the second intermediate in the aqueous cleavage of the Si-N bond of Si(NH2)3-NHSiF3 (a cluster model of silicon nitride) by water (helped by H3PO4), 3 further explicit waters, etchant at 1 mol/L, associative path; at this point: adduct; ωB97M-V/SMD//B3LYP-D4; Si(central)–N(leaving) Wiberg index: 0.73; IAO atomic charge at the Si centre: 1.75 e; IAO charge on the leaving N: -1.21 e; Wiberg bond order (WBO) of the new silicon–oxygen bond: 0.47
fifth transition state in the aqueous cleavage of the Si-N bond of SiF3-NHSiH3 (a cluster model of silicon nitride) by water (helped by NH3), 3 further explicit waters, etchant at 1 mol/L, associative path; at this point: Si-N breaks; ωB97M-V/SMD//B3LYP-D4; Si(central)–N(leaving) Wiberg index: 0.24; IAO atomic charge at the Si centre: 1.99 e; IAO charge on the leaving N: -0.97 e
third intermediate in the aqueous cleavage of the Si-N bond of Si(NH2)3-N(CH3)SiH3 (a cluster model of SiCN) by acid hydrolysis with H3O⁺, 3 further explicit waters, etchant at 1 mol/L, associative path; at this point: adduct; ωB97M-V/SMD//B3LYP-D4; Si(central)–N(leaving) Wiberg index: 0.71; IAO atomic charge at the Si centre: 1.74 e; IAO charge on the leaving N: -1.03 e; Wiberg bond order (WBO) of the new silicon–oxygen bond: 0.76
third intermediate in the aqueous cleavage of the Si-N bond of Si(NH2)2F-NHSiH3 (a cluster model of silicon nitride) by two HF, 3 further explicit waters, etchant at 1 mol/L, its parts already together, associative path; at this point: adduct; ωB97M-V/SMD//B3LYP-D4; Si(central)–N(leaving) Wiberg index: 0.62; IAO atomic charge at the Si centre: 1.88 e; IAO charge on the leaving N: -1.18 e
first transition state in the aqueous cleavage of the Si-N bond of SiF3-NHSiH3 (a cluster model of silicon nitride) by HF with HCl, 3 further explicit waters, etchant at 1 mol/L, its parts already together, associative path; at this point: Si-F forms; ωB97M-V/SMD//B3LYP-D4; Si(central)–N(leaving) Wiberg index: 0.85; IAO atomic charge at the Si centre: 2.06 e; IAO charge on the leaving N: -1.22 e; Wiberg bond index of the forming Si–F bond: 0.05
the first transition state in the aqueous cleavage of the Si-N bond of SiF3-N(SiH3)2 (a cluster model of silicon nitride) by water (helped by NH4⁺), 3 further explicit waters, etchant at 1 mol/L, associative path; at this point: Si-O forms; ωB97M-V/SMD//B3LYP-D4; Si(central)–N(leaving) Wiberg index: 0.80; IAO atomic charge at the Si centre: 2.01 e; IAO charge on the leaving N: -1.35 e; Wiberg bond index of the forming Si–O bond: 0.20
the third transition state in the aqueous cleavage of the Si-N bond of Si(NH2)3-NHSiH3 (a cluster model of silicon nitride) by H2O2 (keeping its O-O bond), 3 further explicit waters, etchant at 1 mol/L, associative path; at this point: Si-N breaks; ωB97M-V/SMD//B3LYP-D4; Si(central)–N(leaving) Wiberg index: 0.06; IAO atomic charge at the Si centre: 1.80 e; IAO charge on the leaving N: -1.03 e
the fourth intermediate in the aqueous cleavage of the Si-N bond of Si(SiH3)(NH2)2-NHSiH3 (a cluster model of silicon-rich nitride) by HF, 3 further explicit waters, etchant at 1 mol/L, associative path; at this point: adduct; ωB97M-V/SMD//B3LYP-D4; Si(central)–N(leaving) Wiberg index: 0.45; IAO atomic charge at the Si centre: 1.47 e; IAO charge on the leaving N: -0.96 e
second intermediate in the aqueous cleavage of the Si-N bond of Si(NH2)2-NH in the ring Si(NH2)2NH(SiH2NH)2 (a cluster model of silicon nitride) by HF2⁻, 3 further explicit waters, etchant at 1 mol/L, associative path; at this point: adduct; ωB97M-V/SMD//B3LYP-D4; Si(central)–N(leaving) Wiberg index: 0.43; IAO atomic charge at the Si centre: 1.77 e; IAO charge on the leaving N: -0.98 e; Wiberg bond order (WBO) of the new silicon–fluorine bond: 0.48
the second intermediate in the aqueous cleavage of the Si-N bond of Si(NH2)-NH at a corner of the cage Si4(NH)6, whose other corners bear H (a cluster model of silicon nitride) by F⁻, 3 further explicit waters, etchant at 1 mol/L, associative path; at this point: adduct; ωB97M-V/SMD//B3LYP-D4; Si(central)–N(leaving) Wiberg index: 0.68; IAO atomic charge at the Si centre: 1.75 e; IAO charge on the leaving N: -1.18 e; Wiberg bond order (WBO) of the new silicon–fluorine bond: 0.48
first transition state in the aqueous cleavage of the Si-N bond of Si(NH2)3-NHSiH3 (a cluster model of silicon nitride) by F⁻, 3 further explicit waters, etchant at 1 mol/L, associative path; at this point: Si-F forms; ωB97M-V/SMD//B3LYP-D4; Si(central)–N(leaving) Wiberg index: 0.75; IAO atomic charge at the Si centre: 1.73 e; IAO charge on the leaving N: -1.19 e; Wiberg bond index of the forming Si–F bond: 0.15
TS1 for Si–N bond cleavage in Si(CH3)(NH2)2-NHSiH3 (SiCN cluster model) by aqueous HF2⁻, 3 further explicit waters, etchant at 1 mol/L, associative path; at this point: Si-F forms; ωB97M-V/SMD//B3LYP-D4; Si(central)–N(leaving) Wiberg index: 0.82; IAO atomic charge at the Si centre: 1.68 e; IAO charge on the leaving N: -1.17 e; Wiberg bond index of the forming Si–F bond: 0.15
second TS of H3PO4-promoted hydrolytic Si–N bond scission in aqueous Si(NHSiH3)(NH2)2-NH2 (a molecular model of silicon nitride), 3 further explicit waters, etchant at 1 mol/L, associative path; at this point: 2 H transfers; ωB97M-V/SMD//B3LYP-D4; Si(central)–N(leaving) Wiberg index: 0.72; IAO atomic charge at the Si centre: 1.72 e; IAO charge on the leaving N: -0.98 e
third transition state in the aqueous cleavage of the Si-N bond of SiF3-NHSiH3 (a cluster model of silicon nitride) by two HF, 3 further explicit waters, etchant at 1 mol/L, its parts already together, associative path; at this point: Si-F forms and H transfer; ωB97M-V/SMD//B3LYP-D4; Si(central)–N(leaving) Wiberg index: 0.49; IAO atomic charge at the Si centre: 2.04 e; IAO charge on the leaving N: -0.95 e; Wiberg bond index of the forming Si–F bond: 0.07
fifth intermediate in the aqueous cleavage of the Si-N bond of Si(NH2)3-NHSi(OH)3 (a cluster model of silicon nitride) by acid hydrolysis with H3O⁺, 3 further explicit waters, etchant at 1 mol/L, associative path; at this point: adduct; ωB97M-V/SMD//B3LYP-D4; Si(central)–N(leaving) Wiberg index: 0.41; IAO atomic charge at the Si centre: 1.74 e; IAO charge on the leaving N: -0.96 e; Wiberg bond order (WBO) of the new silicon–oxygen bond: 0.70
TS2 of aqueous Si-N scission by OH⁻ (silicon nitride modeled as the cluster SiF3-N(SiH3)2), 3 further explicit waters, etchant at 1 mol/L, associative path; at this point: Si-O forms; ωB97M-V/SMD//B3LYP-D4; Si(central)–N(leaving) Wiberg index: 0.65; IAO atomic charge at the Si centre: 1.93 e; IAO charge on the leaving N: -1.34 e; Wiberg bond index of the forming Si–O bond: 0.12
the first transition state in the aqueous cleavage of the Si-N bond of Si(NHSiH3)(NH2)2-NH2 (a cluster model of silicon nitride) by H3PO4, 3 further explicit waters, etchant at 1 mol/L, associative path; at this point: Si-O forms; ωB97M-V/SMD//B3LYP-D4; Si(central)–N(leaving) Wiberg index: 0.52; IAO atomic charge at the Si centre: 1.75 e; IAO charge on the leaving N: -0.78 e; Wiberg bond index of the forming Si–O bond: 0.17
fourth transition state in the aqueous cleavage of the Si-N bond of Si(NH2)3-N(SiH3)2 (a cluster model of silicon nitride) by HF with acetic acid, 3 further explicit waters, etchant at 1 mol/L, its parts already together, associative path; at this point: H transfer; ωB97M-V/SMD//B3LYP-D4; Si(central)–N(leaving) Wiberg index: 0.61; IAO atomic charge at the Si centre: 1.74 e; IAO charge on the leaving N: -1.32 e
fifth transition state in the aqueous cleavage of the Si-N bond of SiF3-NHSiH3 (a cluster model of silicon nitride) by F⁻ with NH4⁺, 3 further explicit waters, etchant at 1 mol/L, its parts already together, associative path; at this point: Si-N breaks; ωB97M-V/SMD//B3LYP-D4; Si(central)–N(leaving) Wiberg index: 0.04; IAO atomic charge at the Si centre: 2.04 e; IAO charge on the leaving N: -1.02 e
the second intermediate in the aqueous cleavage of the Si-N bond of Si(NHSiH3)2F-NHSiH3 (a cluster model of silicon nitride) by OH⁻ with N(CH3)4⁺, 3 further explicit waters, etchant at 1 mol/L, its parts already together, associative path; at this point: adduct; ωB97M-V/SMD//B3LYP-D4; Si(central)–N(leaving) Wiberg index: 0.45; IAO atomic charge at the Si centre: 1.78 e; IAO charge on the leaving N: -0.96 e; Wiberg bond order (WBO) of the new silicon–oxygen bond: 0.67
transition state of the first step of aqueous silicon–nitrogen bond cleavage by OH⁻ in the silicon nitride model compound Si(NH2)F2–N(SiH3)2, 3 further explicit waters, etchant at 1 mol/L, associative path; at this point: Si-O forms and H transfer; ωB97M-V/SMD//B3LYP-D4; Si(central)–N(leaving) Wiberg index: 0.76; IAO atomic charge at the Si centre: 1.92 e; IAO charge on the leaving N: -1.34 e; Wiberg bond index of the forming Si–O bond: 0.14
third intermediate in the aqueous cleavage of the Si-N bond of Si(NH2)3-NHSiH3 (a cluster model of silicon nitride) by HF with H3PO4, 3 further explicit waters, etchant at 1 mol/L, its parts already together, associative path; at this point: adduct; ωB97M-V/SMD//B3LYP-D4; Si(central)–N(leaving) Wiberg index: 0.69; IAO atomic charge at the Si centre: 1.77 e; IAO charge on the leaving N: -1.20 e
second transition state in the aqueous cleavage of the Si-N bond of SiH(NH2)2-NHSiH3 (a cluster model of hydrogen-rich nitride or polysilazane) by OH⁻, 3 further explicit waters, etchant at 1 mol/L, associative path; at this point: H transfer; ωB97M-V/SMD//B3LYP-D4; Si(central)–N(leaving) Wiberg index: 0.44; IAO atomic charge at the Si centre: 1.48 e; IAO charge on the leaving N: -1.04 e
the intermediate in the aqueous cleavage of the Si-N bond of Si(NHSiH3)3-NH2 (a cluster model of silicon nitride) by H2PO4⁻, 3 further explicit waters, etchant at 1 mol/L, associative path; at this point: adduct; ωB97M-V/SMD//B3LYP-D4; Si(central)–N(leaving) Wiberg index: 0.37; IAO atomic charge at the Si centre: 1.70 e; IAO charge on the leaving N: -0.77 e; Wiberg bond order (WBO) of the new silicon–oxygen bond: 0.51
second transition state in the aqueous cleavage of the Si-N bond of Si(OH)3-N(SiH3)2 (a cluster model of silicon nitride) by HF with HCl, 3 further explicit waters, etchant at 1 mol/L, its parts already together, associative path; at this point: Si-N breaks; ωB97M-V/SMD//B3LYP-D4; Si(central)–N(leaving) Wiberg index: 0.22; IAO atomic charge at the Si centre: 1.94 e; IAO charge on the leaving N: -1.13 e
second intermediate in the aqueous cleavage of the Si-N bond of Si(NH2)3-NH2 (a cluster model of silicon nitride) by water (helped by H2PO4⁻), 3 further explicit waters, etchant at 1 mol/L, associative path; at this point: adduct; ωB97M-V/SMD//B3LYP-D4; Si(central)–N(leaving) Wiberg index: 0.47; IAO atomic charge at the Si centre: 1.74 e; IAO charge on the leaving N: -0.77 e; Wiberg bond order (WBO) of the new silicon–oxygen bond: 0.66
intermediate IM1 of aqueous-phase Si-N bond hydrolysis facilitated by HF in the Si3N4 model cluster SiF3-NHSiH3, 3 further explicit waters, etchant at 1 mol/L, associative path; at this point: adduct; ωB97M-V/SMD//B3LYP-D4; Si(central)–N(leaving) Wiberg index: 0.75; IAO atomic charge at the Si centre: 1.98 e; IAO charge on the leaving N: -1.19 e; Wiberg bond order (WBO) of the new silicon–oxygen bond: 0.54
second intermediate in the aqueous cleavage of the Si-N bond of Si(NHSiH3)F2-NHSiH3 (a cluster model of silicon nitride) by water, 3 further explicit waters, in pure water, associative path; at this point: adduct; ωB97M-V/SMD//B3LYP-D4; Si(central)–N(leaving) Wiberg index: 0.76; IAO atomic charge at the Si centre: 1.86 e; IAO charge on the leaving N: -1.19 e; Wiberg bond order (WBO) of the new silicon–oxygen bond: 0.63
the first transition state in the aqueous cleavage of the Si-N bond of Si(NHSiH3)3-NH2 (a cluster model of silicon nitride) by F⁻ with NH4⁺, 3 further explicit waters, etchant at 1 mol/L, its parts already together, associative path; at this point: Si-F forms; ωB97M-V/SMD//B3LYP-D4; Si(central)–N(leaving) Wiberg index: 0.56; IAO atomic charge at the Si centre: 1.74 e; IAO charge on the leaving N: -0.80 e; Wiberg bond index of the forming Si–F bond: 0.19
third intermediate in the aqueous cleavage of the Si-N bond of Si(NH2)3-NH2 (a cluster model of silicon nitride) by H3PO4, 3 further explicit waters, etchant at 1 mol/L, associative path; at this point: adduct; ωB97M-V/SMD//B3LYP-D4; Si(central)–N(leaving) Wiberg index: 0.49; IAO atomic charge at the Si centre: 1.76 e; IAO charge on the leaving N: -0.78 e; Wiberg bond order (WBO) of the new silicon–oxygen bond: 0.72
fourth intermediate in the aqueous cleavage of the Si-N bond of Si(NH2)3-N(SiH3)2 (a cluster model of silicon nitride) by H2SO4, 3 further explicit waters, etchant at 1 mol/L, its parts already together, associative path; at this point: adduct; ωB97M-V/SMD//B3LYP-D4; Si(central)–N(leaving) Wiberg index: 0.63; IAO atomic charge at the Si centre: 1.71 e; IAO charge on the leaving N: -1.32 e
the second transition state in the aqueous cleavage of the Si-N bond of Si(NHSiH3)2(NH2)-NHSiH3 (a cluster model of silicon nitride) by H3PO4, 3 further explicit waters, etchant at 1 mol/L, associative path; at this point: H transfer; ωB97M-V/SMD//B3LYP-D4; Si(central)–N(leaving) Wiberg index: 0.61; IAO atomic charge at the Si centre: 1.71 e; IAO charge on the leaving N: -1.08 e